Simulation summary

Formula  Symmetry  Case  Functional  Remark  Result
HgTiNSb  No. 156  -  PBE  doubtful  density of states within about 0.2 eV of the Fermi energy 0.114 states/eV per atom
1T-platinum diselenide  -  +1.6% biaxial strain parallel to (0001)  PBE+D3(BJ)  -  density of states within about 0.2 eV of the Fermi energy 0.241 states/eV per atom; total energy per atom referenced to zero strain 6.033 meV/atom; mean biaxial stress (tension positive) 3.030 GPa
Mn2Te3  No. 167  -1.6% biaxial strain parallel to (0001)  LDA  -  density of states within about 0.2 eV of the Fermi energy 0.811 states/eV per atom; highest spin moment of any atom 2.286 Bohr magnetons
ordered W0.375Mo0.625  No. 35  ε_[100] = +2.4%, uniaxial  LDA  -  density of states within about 0.2 eV of the Fermi energy 0.631 states/eV per atom
IrNiGe  No. 194  -  PBEsol  -  density of states within about 0.2 eV of the Fermi energy 0.566 states/eV per atom
AuInSn  No. 8  +2% biaxial strain parallel to (001)  PBEsol  -  density of states within about 0.2 eV of the Fermi energy 0.331 states/eV per atom; total energy per atom referenced to zero strain 5.560 meV/atom; mean biaxial stress (tension positive) 1.834 GPa
Si2CGe  No. 31  -0.75% biaxial strain parallel to (001)  TPSS  -  density of states within about 0.2 eV of the Fermi energy 0.128 states/eV per atom; total energy per atom referenced to zero strain 1.189 meV/atom; mean biaxial stress (tension positive) -1.633 GPa
Zn2PdAl  No. 216  -  PBEsol  -  density of states within about 0.2 eV of the Fermi energy 0.199 states/eV per atom; Fermi velocity averaged over the Fermi surface 12.87 10⁵ m/s; direction-averaged ωp 7.787 eV; directionally averaged resistivity–mean free path product 10.22 10⁻¹⁶ Ω m²
Pb5C3Ge2  No. 156  pressurized to 1.5 GPa  LDA  -  density of states within about 0.2 eV of the Fermi energy 0.291 states/eV per atom
La2RuAlO6  No. 148  -  PBEsol  -  density of states within about 0.2 eV of the Fermi energy 0.448 states/eV per atom; electron spin polarization in an energy window around EF -86.98 %; highest spin moment of any atom 0.545 Bohr magnetons
MnFe2Ni  No. 123  ε_[001] = +2%, uniaxial  revPBE  doubtful  density of states within about 0.2 eV of the Fermi energy 0.974 states/eV per atom; Fermi velocity averaged over the Fermi surface 3.338 10⁵ m/s; electron spin polarization in an energy window around EF 10.09 %; highest spin moment of any atom 1.757 Bohr magnetons
TaW2Mo2C5  P3m1  +4.5% shear strain between [1-100] and [0001]  PBEsol  -  density of states within about 0.2 eV of the Fermi energy 0.294 states/eV per atom